r2SCAN run on IrMoTaV (space group F-43m) finished: formation energy = -0.39 eV/atom
r2SCAN run on Ca3Ti2O7 (space group Cmc21), -0.75% biaxial strain in the (001) plane finished: energy relative to the unstrained cell = 1.385 meV/atom, mean in-plane stress, positive in tension = -2.168 GPa
LDA run on ScInAlN3 (space group P3m1) (remark: doubtful: it includes the strain energy of another functional's geometry) finished: formation energy = -1.40 eV/atom
PBEsol run on Bi2Eu3 (space group R-3c) finished: lowest optical phonon at the zone centre (negative if imaginary) = 30.07 cm⁻¹
PET-MAD-S 1.6 (machine-learned potential) run on Sn2Ir (space group Fm-3m), -0.75% biaxial strain in the (110) plane finished: energy relative to the unstrained cell = 1.104 meV/atom, mean in-plane stress, positive in tension = -1.116 GPa
HSEsol run on LiSr2AuO4 (space group P4/mmm), +2% biaxial strain in the (001) plane, other dimensions held finished: computed smallest direct gap = 2.881 eV
PBEsol run on Na3Mn2AsO6 (space group C2/m), on the lattice of Na3Mn2SbO6 (remark: doubtful: the gap is so narrow that the bands may be crossed or inverted) finished: computed smallest direct gap = 0.070 eV
PBEsol run on MgZn7O8 (space group Cm) finished: hole mass (harmonic mean over directions) = 0.536 m_e
HSE06 run on CdZn4O5 (space group I4/mmm) finished: volume = 10.6 Å³/atom
rVV10 run on Mo2SnSe8 (space group P-3m1) finished: bulk modulus = 31 GPa
r2SCAN+D3(BJ) run on C6H3F3 (space group C2/c), at 1.5 GPa (remark: doubtful) finished: hole mass (harmonic mean over directions) = 3.699 m_e
LDA run on RbCsI2O6 (space group Pm), on the lattice of CsKI2O6 finished: computed band gap = 2.98 eV